Relaxed structures from a DFT study of AlI3 adsorbed on Al-terminated Al3Ta(110) precovered with 17.2 Al per nm²

They can include metastable forms and reference structures, such as a clean host or a free molecule. Learned potentials proposed many of the starting structures, and made any amorphous part.

A slab (Al91I3Ta18), relaxed in rev-vdW-DF2 with the first 48 atoms held:
112
Lattice="10.8783 0 0 -2.7196 12.8247 0 0 0 27.5" pbc="T T F"
Al 1.36 2.138 6
Al 4.079 2.138 6
Al 6.799 2.138 6
Al 9.518 2.138 6
Al -1.36 6.412 6
Al 1.36 6.412 6
Al 4.079 6.412 6
Al 6.799 6.412 6
Al -1.36 10.687 6
Al 1.36 10.687 6
Al 4.079 10.687 6
Al 6.799 10.687 6
Al 0 0 7.36
Ta 2.72 0 7.36
Al 5.439 0 7.36
Ta 8.159 0 7.36
Ta 0 4.275 7.36
Al 2.72 4.275 7.36
Ta 5.439 4.275 7.36
Al 8.159 4.275 7.36
Al 0 8.55 7.36
Ta 2.72 8.55 7.36
Al 5.439 8.55 7.36
Ta 8.159 8.55 7.36
Al 1.36 2.138 8.72
Al 4.079 2.138 8.72
Al 6.799 2.138 8.72
Al 9.518 2.138 8.72
Al -1.36 6.412 8.72
Al 1.36 6.412 8.72
Al 4.079 6.412 8.72
Al 6.799 6.412 8.72
Al -1.36 10.687 8.72
Al 1.36 10.687 8.72
Al 4.079 10.687 8.72
Al 6.799 10.687 8.72
Ta 0 0 10.079
Al 2.72 0 10.079
Ta 5.439 0 10.079
Al 8.159 0 10.079
Al 0 4.275 10.079
Ta 2.72 4.275 10.079
Al 5.439 4.275 10.079
Ta 8.159 4.275 10.079
Ta 0 8.55 10.079
Al 2.72 8.55 10.079
Ta 5.439 8.55 10.079
Al 8.159 8.55 10.079
Al 1.362 2.139 11.438
Al 4.077 2.14 11.441
Al 6.8 2.14 11.437
Al 9.518 2.138 11.435
Al 4.079 6.413 11.443
Al 6.799 6.413 11.444
Al -1.364 10.69 11.43
Al 1.364 10.691 11.427
Al 4.077 10.691 11.441
Al 6.801 10.691 11.44
Al -1.36 6.409 11.451
Al 1.361 6.41 11.452
Ta 8.158 0.004 12.738
Ta 0.001 4.27 12.726
Ta 5.439 4.281 12.734
Ta 2.72 8.557 12.744
Ta 8.16 8.556 12.746
Ta 0.001 12.817 12.752
Al -0.001 0.033 12.935
Al 5.44 0.038 12.94
Al 0.001 8.555 12.904
Al 5.439 8.561 12.938
Al 2.72 4.281 12.964
Al 8.158 4.286 12.962
Al -1.358 10.701 14.134
Al 1.361 10.702 14.126
Al 1.366 2.157 14.169
Al 4.075 2.166 14.179
Al 6.801 2.176 14.164
Al 9.516 2.167 14.161
Al -1.358 6.42 14.197
Al 1.36 6.42 14.198
Al 4.072 6.425 14.171
Al 6.804 6.426 14.177
Al 4.075 10.728 14.174
Al 6.8 10.729 14.172
Al 0.007 4.309 15.541
Al 5.436 4.357 15.549
Al 2.724 0.034 15.581
Al 8.16 0.1 15.558
Al 2.73 8.616 15.566
Al 8.139 8.621 15.568
Al -0.001 8.58 15.723
Al 5.429 8.719 15.834
Al -0.014 0.16 15.879
Al 5.46 0.182 15.889
Al 2.688 4.511 16.061
Al 8.198 4.557 16.066
Al -1.411 10.8 16.896
Al 1.419 10.806 16.889
Al 1.376 2.253 17.007
Al 4.065 2.281 16.998
Al 6.824 2.317 16.99
Al 9.507 2.288 17.001
Al 4.104 6.588 17.002
Al 6.746 6.599 17.006
Al 4.082 10.831 16.996
Al 6.799 10.824 16.995
Al -1.37 6.705 17.192
Al 1.354 6.667 17.157
Al 0.003 9.835 19.093
I 8.88 8.211 19.747
I 2.003 8.242 19.758
I -0.03 11.966 20.486

A slab (Al91I3Ta18), relaxed in rev-vdW-DF2 with the first 48 atoms held:
112
Lattice="10.8783 0 0 -2.7196 12.8247 0 0 0 27.5" pbc="T T F"
Al 1.36 2.138 6
Al 4.079 2.138 6
Al 6.799 2.138 6
Al 9.518 2.138 6
Al -1.36 6.412 6
Al 1.36 6.412 6
Al 4.079 6.412 6
Al 6.799 6.412 6
Al -1.36 10.687 6
Al 1.36 10.687 6
Al 4.079 10.687 6
Al 6.799 10.687 6
Al 0 0 7.36
Ta 2.72 0 7.36
Al 5.439 0 7.36
Ta 8.159 0 7.36
Ta 0 4.275 7.36
Al 2.72 4.275 7.36
Ta 5.439 4.275 7.36
Al 8.159 4.275 7.36
Al 0 8.55 7.36
Ta 2.72 8.55 7.36
Al 5.439 8.55 7.36
Ta 8.159 8.55 7.36
Al 1.36 2.138 8.72
Al 4.079 2.138 8.72
Al 6.799 2.138 8.72
Al 9.518 2.138 8.72
Al -1.36 6.412 8.72
Al 1.36 6.412 8.72
Al 4.079 6.412 8.72
Al 6.799 6.412 8.72
Al -1.36 10.687 8.72
Al 1.36 10.687 8.72
Al 4.079 10.687 8.72
Al 6.799 10.687 8.72
Ta 0 0 10.079
Al 2.72 0 10.079
Ta 5.439 0 10.079
Al 8.159 0 10.079
Al 0 4.275 10.079
Ta 2.72 4.275 10.079
Al 5.439 4.275 10.079
Ta 8.159 4.275 10.079
Ta 0 8.55 10.079
Al 2.72 8.55 10.079
Ta 5.439 8.55 10.079
Al 8.159 8.55 10.079
Al 1.362 2.139 11.438
Al 4.078 2.141 11.441
Al 6.8 2.14 11.437
Al 9.518 2.138 11.434
Al 4.079 6.413 11.442
Al 6.799 6.413 11.443
Al -1.364 10.691 11.43
Al 1.364 10.691 11.428
Al 4.077 10.692 11.441
Al 6.801 10.691 11.44
Al -1.36 6.41 11.451
Al 1.361 6.41 11.451
Ta 8.158 0.006 12.738
Ta 0.001 4.272 12.726
Ta 5.439 4.282 12.734
Ta 2.72 8.558 12.744
Ta 8.159 8.557 12.746
Ta 0.001 12.819 12.752
Al -0.001 0.035 12.935
Al 5.44 0.039 12.94
Al 0.001 8.556 12.904
Al 5.439 8.562 12.939
Al 2.72 4.283 12.963
Al 8.158 4.288 12.962
Al -1.358 10.702 14.135
Al 1.361 10.703 14.126
Al 1.366 2.159 14.169
Al 4.075 2.167 14.178
Al 6.801 2.176 14.163
Al 9.516 2.169 14.16
Al -1.358 6.422 14.197
Al 1.359 6.422 14.198
Al 4.073 6.426 14.17
Al 6.804 6.427 14.176
Al 4.075 10.729 14.174
Al 6.799 10.73 14.172
Al 0.007 4.312 15.541
Al 5.437 4.357 15.549
Al 2.724 0.035 15.58
Al 8.16 0.1 15.558
Al 2.729 8.617 15.567
Al 8.138 8.623 15.568
Al -0.001 8.582 15.724
Al 5.429 8.722 15.838
Al -0.014 0.163 15.879
Al 5.46 0.183 15.888
Al 2.689 4.51 16.055
Al 8.198 4.558 16.064
Al -1.413 10.803 16.898
Al 1.417 10.808 16.891
Al 1.377 2.255 17.007
Al 4.065 2.282 16.998
Al 6.824 2.318 16.99
Al 9.507 2.29 17
Al 4.103 6.586 17
Al 6.745 6.599 17.005
Al 4.08 10.833 16.997
Al 6.798 10.828 16.996
Al -1.371 6.706 17.191
Al 1.354 6.664 17.155
Al 0.004 9.83 19.092
I 8.881 8.208 19.747
I 2.003 8.235 19.758
I -0.028 11.961 20.485

A slab (Al91I3Ta18), relaxed in rev-vdW-DF2 with the first 48 atoms held:
112
Lattice="10.8783 0 0 -2.7196 12.8247 0 0 0 27.5" pbc="T T F"
Al 1.36 2.138 6
Al 4.079 2.138 6
Al 6.799 2.138 6
Al 9.518 2.138 6
Al -1.36 6.412 6
Al 1.36 6.412 6
Al 4.079 6.412 6
Al 6.799 6.412 6
Al -1.36 10.687 6
Al 1.36 10.687 6
Al 4.079 10.687 6
Al 6.799 10.687 6
Al 0 0 7.36
Ta 2.72 0 7.36
Al 5.439 0 7.36
Ta 8.159 0 7.36
Ta 0 4.275 7.36
Al 2.72 4.275 7.36
Ta 5.439 4.275 7.36
Al 8.159 4.275 7.36
Al 0 8.55 7.36
Ta 2.72 8.55 7.36
Al 5.439 8.55 7.36
Ta 8.159 8.55 7.36
Al 1.36 2.138 8.72
Al 4.079 2.138 8.72
Al 6.799 2.138 8.72
Al 9.518 2.138 8.72
Al -1.36 6.412 8.72
Al 1.36 6.412 8.72
Al 4.079 6.412 8.72
Al 6.799 6.412 8.72
Al -1.36 10.687 8.72
Al 1.36 10.687 8.72
Al 4.079 10.687 8.72
Al 6.799 10.687 8.72
Ta 0 0 10.079
Al 2.72 0 10.079
Ta 5.439 0 10.079
Al 8.159 0 10.079
Al 0 4.275 10.079
Ta 2.72 4.275 10.079
Al 5.439 4.275 10.079
Ta 8.159 4.275 10.079
Ta 0 8.55 10.079
Al 2.72 8.55 10.079
Ta 5.439 8.55 10.079
Al 8.159 8.55 10.079
Al 1.358 2.136 11.438
Al 4.08 2.137 11.435
Al 6.798 2.135 11.437
Al 9.52 2.135 11.441
Al 1.364 6.409 11.429
Al 4.077 6.408 11.44
Al 6.801 6.408 11.441
Al 9.514 6.409 11.427
Al 4.08 10.687 11.444
Al 6.799 10.687 11.443
Al -1.361 10.69 11.452
Al 1.36 10.69 11.451
Ta 2.718 0.004 12.726
Ta 5.44 4.27 12.738
Ta 2.719 8.543 12.746
Ta 8.158 8.542 12.745
Ta 5.44 12.819 12.735
Ta -0.001 4.282 12.752
Al 2.72 4.242 12.935
Al 8.158 4.237 12.94
Al -0.001 8.544 12.904
Al 5.439 8.538 12.938
Al 2.72 12.813 12.962
Al 8.158 12.818 12.964
Al 1.358 6.398 14.134
Al 9.518 6.397 14.126
Al 1.354 2.118 14.169
Al 4.082 2.107 14.161
Al 6.797 2.099 14.164
Al 9.523 2.109 14.178
Al 4.079 6.37 14.172
Al 6.803 6.371 14.174
Al -1.36 10.68 14.198
Al 1.358 10.679 14.197
Al 4.074 10.673 14.177
Al 6.806 10.674 14.171
Al 5.445 12.742 15.55
Al -0.008 12.79 15.54
Al -0.005 4.24 15.58
Al 5.437 4.175 15.558
Al 2.739 8.478 15.568
Al 8.148 8.482 15.566
Al 0 8.518 15.722
Al 5.447 8.379 15.834
Al 2.733 4.114 15.879
Al 8.137 4.092 15.889
Al 2.681 12.545 16.062
Al 8.192 12.582 16.069
Al 1.411 6.299 16.896
Al 9.459 6.291 16.89
Al 1.343 2.02 17.006
Al 4.091 1.987 17.001
Al 6.775 1.956 16.991
Al 9.534 1.991 16.998
Al 4.079 6.275 16.995
Al 6.797 6.267 16.996
Al 4.129 10.5 17.005
Al 6.771 10.508 17.002
Al -1.356 10.424 17.163
Al 1.369 10.396 17.187
Al 0.002 7.267 19.093
I 8.877 8.869 19.749
I 1.999 8.889 19.751
I 0.012 5.14 20.49

A slab (Al91I3Ta18), relaxed in rev-vdW-DF2 with the first 48 atoms held:
112
Lattice="10.8783 0 0 -2.7196 12.8247 0 0 0 27.5" pbc="T T F"
Al 1.36 2.138 6
Al 4.079 2.138 6
Al 6.799 2.138 6
Al 9.518 2.138 6
Al -1.36 6.412 6
Al 1.36 6.412 6
Al 4.079 6.412 6
Al 6.799 6.412 6
Al -1.36 10.687 6
Al 1.36 10.687 6
Al 4.079 10.687 6
Al 6.799 10.687 6
Al 0 0 7.36
Ta 2.72 0 7.36
Al 5.439 0 7.36
Ta 8.159 0 7.36
Ta 0 4.275 7.36
Al 2.72 4.275 7.36
Ta 5.439 4.275 7.36
Al 8.159 4.275 7.36
Al 0 8.55 7.36
Ta 2.72 8.55 7.36
Al 5.439 8.55 7.36
Ta 8.159 8.55 7.36
Al 1.36 2.138 8.72
Al 4.079 2.138 8.72
Al 6.799 2.138 8.72
Al 9.518 2.138 8.72
Al -1.36 6.412 8.72
Al 1.36 6.412 8.72
Al 4.079 6.412 8.72
Al 6.799 6.412 8.72
Al -1.36 10.687 8.72
Al 1.36 10.687 8.72
Al 4.079 10.687 8.72
Al 6.799 10.687 8.72
Ta 0 0 10.079
Al 2.72 0 10.079
Ta 5.439 0 10.079
Al 8.159 0 10.079
Al 0 4.275 10.079
Ta 2.72 4.275 10.079
Al 5.439 4.275 10.079
Ta 8.159 4.275 10.079
Ta 0 8.55 10.079
Al 2.72 8.55 10.079
Ta 5.439 8.55 10.079
Al 8.159 8.55 10.079
Al 4.08 2.137 11.444
Al 6.799 2.137 11.443
Al 1.36 6.412 11.434
Al 4.078 6.41 11.437
Al 6.801 6.41 11.441
Al 9.516 6.411 11.438
Al -1.356 10.685 11.43
Al 1.358 10.684 11.44
Al 4.082 10.683 11.441
Al 6.794 10.684 11.427
Al 1.36 2.141 11.451
Al 9.517 2.14 11.451
Ta -0.001 4.28 12.725
Ta 5.439 4.27 12.734
Ta 2.72 8.546 12.738
Ta -0.001 12.818 12.746
Ta 5.439 12.817 12.745
Ta 8.158 8.558 12.753
Al 0.001 8.517 12.935
Al 5.438 8.512 12.941
Al 2.719 12.814 12.939
Al 8.158 12.821 12.905
Al 2.72 4.264 12.962
Al 8.158 4.269 12.963
Al -1.362 10.674 14.135
Al 6.798 10.674 14.126
Al 1.358 2.13 14.197
Al 4.074 2.124 14.177
Al 6.806 2.125 14.171
Al 9.519 2.13 14.198
Al 1.362 6.383 14.16
Al 4.078 6.375 14.163
Al 6.803 6.384 14.178
Al 9.512 6.393 14.17
Al 1.359 10.646 14.172
Al 4.083 10.647 14.174
Al -0.007 4.241 15.54
Al 5.441 4.194 15.549
Al 2.718 8.451 15.558
Al 8.153 8.517 15.581
Al 0.021 12.754 15.568
Al 5.43 12.76 15.567
Al 8.16 12.793 15.725
Al 2.73 12.657 15.835
Al 0.014 8.39 15.879
Al 5.417 8.368 15.89
Al 2.68 3.993 16.067
Al 8.189 4.04 16.057
Al -1.308 10.575 16.898
Al 6.74 10.569 16.891
Al 4.133 1.952 17.006
Al 6.775 1.964 17.003
Al 4.054 6.233 16.99
Al 1.371 6.262 17.001
Al 6.813 6.268 16.999
Al 9.501 6.297 17.007
Al 4.077 10.545 16.996
Al 1.36 10.552 16.994
Al 1.371 1.845 17.191
Al 9.524 1.885 17.155
Al 8.16 11.539 19.095
I 1.995 0.344 19.75
I 8.873 0.304 19.753
I 8.191 9.416 20.499

A slab (Al91I3Ta18), relaxed in rev-vdW-DF2 with the first 48 atoms held:
112
Lattice="10.8783 0 0 -2.7196 12.8247 0 0 0 27.5" pbc="T T F"
Al 1.36 2.138 6
Al 4.079 2.138 6
Al 6.799 2.138 6
Al 9.518 2.138 6
Al -1.36 6.412 6
Al 1.36 6.412 6
Al 4.079 6.412 6
Al 6.799 6.412 6
Al -1.36 10.687 6
Al 1.36 10.687 6
Al 4.079 10.687 6
Al 6.799 10.687 6
Al 0 0 7.36
Ta 2.72 0 7.36
Al 5.439 0 7.36
Ta 8.159 0 7.36
Ta 0 4.275 7.36
Al 2.72 4.275 7.36
Ta 5.439 4.275 7.36
Al 8.159 4.275 7.36
Al 0 8.55 7.36
Ta 2.72 8.55 7.36
Al 5.439 8.55 7.36
Ta 8.159 8.55 7.36
Al 1.36 2.138 8.72
Al 4.079 2.138 8.72
Al 6.799 2.138 8.72
Al 9.518 2.138 8.72
Al -1.36 6.412 8.72
Al 1.36 6.412 8.72
Al 4.079 6.412 8.72
Al 6.799 6.412 8.72
Al -1.36 10.687 8.72
Al 1.36 10.687 8.72
Al 4.079 10.687 8.72
Al 6.799 10.687 8.72
Ta 0 0 10.079
Al 2.72 0 10.079
Ta 5.439 0 10.079
Al 8.159 0 10.079
Al 0 4.275 10.079
Ta 2.72 4.275 10.079
Al 5.439 4.275 10.079
Ta 8.159 4.275 10.079
Ta 0 8.55 10.079
Al 2.72 8.55 10.079
Ta 5.439 8.55 10.079
Al 8.159 8.55 10.079
Al 1.358 2.136 11.438
Al 4.08 2.137 11.434
Al 6.798 2.135 11.437
Al 9.52 2.134 11.441
Al 1.364 6.409 11.429
Al 4.077 6.408 11.44
Al 6.801 6.408 11.441
Al 9.514 6.409 11.427
Al 4.08 10.687 11.444
Al 6.799 10.687 11.443
Al -1.361 10.69 11.452
Al 1.359 10.69 11.451
Ta 2.718 0.004 12.725
Ta 5.439 4.27 12.738
Ta 2.719 8.543 12.746
Ta 8.158 8.542 12.745
Ta 5.44 12.819 12.735
Ta -0.001 4.282 12.752
Al 2.72 4.241 12.935
Al 8.158 4.237 12.94
Al -0.001 8.544 12.904
Al 5.439 8.538 12.938
Al 2.72 12.812 12.962
Al 8.158 12.818 12.964
Al 1.358 6.398 14.134
Al 9.517 6.397 14.126
Al 1.354 2.118 14.169
Al 4.082 2.107 14.16
Al 6.797 2.099 14.164
Al 9.523 2.109 14.178
Al 4.078 6.37 14.171
Al 6.803 6.37 14.174
Al -1.36 10.679 14.198
Al 1.357 10.678 14.197
Al 4.074 10.673 14.177
Al 6.806 10.674 14.171
Al 5.446 12.741 15.55
Al -0.009 12.79 15.539
Al -0.005 4.24 15.58
Al 5.437 4.175 15.558
Al 2.738 8.477 15.568
Al 8.147 8.48 15.566
Al 0 8.516 15.723
Al 5.446 8.377 15.833
Al 2.733 4.114 15.879
Al 8.137 4.091 15.888
Al 2.68 12.544 16.062
Al 8.192 12.579 16.073
Al 1.411 6.299 16.896
Al 9.46 6.29 16.89
Al 1.343 2.019 17.006
Al 4.091 1.986 17.001
Al 6.775 1.956 16.991
Al 9.534 1.991 16.998
Al 4.079 6.275 16.996
Al 6.797 6.266 16.996
Al 4.129 10.499 17.005
Al 6.77 10.506 17.002
Al -1.356 10.422 17.164
Al 1.369 10.395 17.188
Al 0.006 7.275 19.09
I 8.878 8.875 19.747
I 2.003 8.896 19.754
I 0.01 5.147 20.486
